- CoPd (P-6m2, hexagonal), (11-20)-oriented surface, 5.3 Å film: PBE E_vac − E_F 4.4 eV
- TaNbCTe (Imm2, orthorhombic), (100)-oriented surface, 9.6 Å film: vdW-DF-cx E_vac − E_F 4.2 eV
- Fe2GaN3 (Imm2), (010) surface, 4.7 Å film: PBE (remark: doubtful) E_vac − E_F 5.6 eV
- Ti4C3N (R-3m, rhombohedral), (11-20)-oriented surface, 6.1 Å film: r2SCAN E_vac − E_F 3.4 eV
- rock salt neodymium monoxide, (001)-oriented surface, 5.0 Å film: PBE E_vac − E_F 2.4 eV
- IrCo5 (Cmmm, orthorhombic), (010)-oriented surface, 15.8 Å film: PBEsol E_vac − E_F 4.7 eV
- Sb4Se3Te3, Bi_Se center (site 3 of 3) in a sheet, 1 in 6: r2SCAN (remark: doubtful) E_vac − E_F 5.1 eV
- NiZnSn2 (P-3m1, trigonal), (10-10)-oriented surface, 3.7 Å film: PBE E_vac − E_F 4.3 eV